DFT results

## initially clean W(110) surface with H at a coverage of 21.2 × 10¹⁴ cm⁻², recoil ejection of WH from the surface, outward-normal kick to the whole WH group incl. shared ligands, 10 W-W, 3 W-H and 1 H-W bonds to the surface, W 1.21 Å below the highest atom, 0.85 nm² cell, 0 K
DFT-r2SCAN results
mean length of its W-W bonds to the surface (before the kick): 2.94 Å
mean length of its W-H bonds to the surface (before the kick): 1.92 Å
length of its H-W bond to the surface (before the kick): 1.86 Å
W-H bond length within the group (before the kick): 1.92 Å
total Bader charge of the group (before the kick): 0.23 e
Bader charge of the kicked W (before the kick): 0.56 e